{"compound": "Ba2GaBiO", "space_group": "P21/m", "method": "r²SCAN+rVV10", "main component Vzz of the EFG tensor at Ga [×10²¹ V/m²]": -10.7, "gallium electric field gradient (EFG) asymmetry parameter": 0.23, "magnitude of the Ga quadrupole coupling constant [MHz]": 44.4, "Ga NQR frequency ν_NQR (highest line) [MHz]": 22.4, "main component Vzz of the EFG tensor at Bi [×10²¹ V/m²]": -40.1, "bismuth electric field gradient (EFG) asymmetry parameter": 0.26}
{"compound": "WMo3Te2S6", "space_group": "#187", "method": "r²SCAN+rVV10", "imaginary part of the interband dielectric function at 3 eV": 15, "imaginary part of the interband dielectric function at 5 eV": 12}
{"compound": "Rb2PtTeS", "space_group": "Imm2", "method": "r²SCAN+rVV10", "electron effective mass me* along the a direction [m0]": 0.34, "electron effective mass along c [m0]": 0.63, "electron effective mass along [010] [m0]": 6.2}
{"compound": "D03 Cu3Al", "method": "r2SCAN meta-GGA", "rigidity modulus [GPa]": 43.4, "Poisson coefficient": 0.37, "mass density [g/cm^3]": 7.48, "bulk modulus (K) [GPa]": 152, "universal anisotropy index A^U": 23, "ratio of bulk to shear moduli (K/G)": 3.51}
{"compound": "Ba4BiSe2", "space_group": "#141", "method": "r²SCAN+rVV10", "barium 5d density of states at the Fermi energy per eV per barium atom": 0.60, "bismuth 6s density of states at the Fermi energy per eV per bismuth atom": 0.004, "bismuth 6p density of states at the Fermi energy per eV per bismuth atom": 0.029, "selenium 4p density of states at the Fermi energy per eV per selenium atom": 0.024}
{"compound": "Zr6Rh7Al16", "space_group": "#225", "method": "r2SCAN meta-GGA", "Bader volume averaged over Zr sites [Å^3]": 16.2, "Bader volume averaged over Rh sites [Å^3]": 31.9, "Bader volume averaged over Al sites [Å^3]": 8.9}
{"compound": "Ag2F3", "space_group": "#15", "method": "r2SCAN meta-GGA", "m* of holes at 15° from the c-axis [m0]": 2.4, "hole effective mass along b [m0]": 2.4, "hole effective mass at 15° from the normal to the bc plane [m0]": 11}
{"compound": "YMg2Ir", "space_group": "Pnma", "method": "r2SCAN meta-GGA", "yttrium 4d density of states at the Fermi energy per eV per yttrium atom": 0.93, "iridium 5d density of states at the Fermi energy per eV per iridium atom": 0.45}
{"compound": "Au4Si", "space_group": "#20", "method": "r2SCAN meta-GGA", "rigidity modulus [GPa]": 24.6, "tensile modulus [GPa]": 69.1, "Poisson coefficient": 0.40, "mass density [g/cm^3]": 14.8, "bulk modulus (K) [GPa]": 110, "universal anisotropy index A^U": 2.2}
{"compound": "La8RhCu2", "space_group": "#12", "method": "r2SCAN meta-GGA", "average Bader charge of La [e]": 0.69, "average Bader charge of Rh [e]": -2.16, "average Bader charge of Cu [e]": -1.69}
{"compound": "Mg2B", "space_group": "R-3m", "method": "r2SCAN meta-GGA", "heat of formation [eV atom⁻¹]": -0.07}
{"compound": "K2MgPd2O6", "space_group": "#12", "method": "r2SCAN meta-GGA", "heat of formation [eV atom⁻¹]": -1.40}